Calculated properties

formula; space group; system; method; computed bandgap energy [eV]
Ga3SbPAs; Pmm2, #25; superlattice with a 1 + 1 repeat; HSE06@PBE; 0.93